Simulation summary

At the r2SCAN level, tetragonal Ag1 Bi1 F4 [P4/mmm, no. 123] shows a vibrational free energy at 50 K of 33 meV/atom, a vibrational free energy at 100 K of 29 meV/atom, a vibrational free energy at 200 K of 9 meV/atom, a vibrational free energy at 298 K of -21 meV/atom, a vibrational free energy at 600 K of -155 meV/atom and a vibrational free energy at 1000 K of -392 meV/atom.
According to r2SCAN, rhombohedral La(HCO2)3 [R3m, no. 160] has a vibrational free energy at 50 K of 152 meV/atom, a vibrational free energy at 100 K of 150 meV/atom, a vibrational free energy at 200 K of 141 meV/atom, a vibrational free energy at 298 K of 127 meV/atom, a vibrational free energy at 600 K of 55 meV/atom and a vibrational free energy at 1000 K of -82 meV/atom.
At the r2SCAN level, Er2OS2 [P21/c] shows a vibrational free energy at 50 K of 42 meV/atom, a vibrational free energy at 100 K of 39 meV/atom, a vibrational free energy at 200 K of 24 meV/atom, a vibrational free energy at 298 K of -1 meV/atom, a vibrational free energy at 600 K of -117 meV/atom and a vibrational free energy at 1000 K of -331 meV/atom.
According to r2SCAN+U, tetragonal Cr1 La1 O4 [I4_1/amd, no. 141] has a vibrational free energy at 50 K of 66 meV/atom, a vibrational free energy at 100 K of 64 meV/atom, a vibrational free energy at 200 K of 52 meV/atom, a vibrational free energy at 298 K of 33 meV/atom, a vibrational free energy at 600 K of -62 meV/atom and a vibrational free energy at 1000 K of -242 meV/atom.
According to r2SCAN, tetragonal Hf1 O4 Zr1 [P-4m2, no. 115] has a vibrational free energy at 50 K of 67 meV/atom, a vibrational free energy at 100 K of 66 meV/atom, a vibrational free energy at 200 K of 56 meV/atom, a vibrational free energy at 298 K of 39 meV/atom, a vibrational free energy at 600 K of -48 meV/atom and a vibrational free energy at 1000 K of -218 meV/atom.
According to r2SCAN+U, cubic Ni1 O3 Sr1 [Pm-3m, no. 221] has a vibrational free energy at 50 K of 46 meV/atom, a vibrational free energy at 100 K of 43 meV/atom, a vibrational free energy at 200 K of 30 meV/atom, a vibrational free energy at 298 K of 8 meV/atom, a vibrational free energy at 600 K of -101 meV/atom and a vibrational free energy at 1000 K of -303 meV/atom.
According to r2SCAN, monoclinic Gd1 Nb1 O6 Sr2 [P2_1/c, no. 14] has a vibrational free energy at 50 K of 54 meV/atom, a vibrational free energy at 100 K of 51 meV/atom, a vibrational free energy at 200 K of 39 meV/atom, a vibrational free energy at 298 K of 18 meV/atom, a vibrational free energy at 600 K of -85 meV/atom and a vibrational free energy at 1000 K of -278 meV/atom.
According to r2SCAN, double perovskite Cs2KAgF6 has a vibrational free energy at 50 K of 32 meV/atom, a vibrational free energy at 100 K of 27 meV/atom, a vibrational free energy at 200 K of 4 meV/atom, a vibrational free energy at 298 K of -30 meV/atom, a vibrational free energy at 600 K of -174 meV/atom and a vibrational free energy at 1000 K of -424 meV/atom.